DFT results

crystal & symmetry & theory & remark & E$_{mix}$ (ref. Sc$_{2}$TiO$_{5}$ and Sc$_{2}$HfO$_{5}$, both Cmcm) [meV/atom] \\
\hline
ordered Sc$_{2}$Hf$_{0.5}$Ti$_{0.5}$O$_{5}$ & Amm2 & TM & doubtful: it includes the strain energy of another functional's geometry & 1.625 \\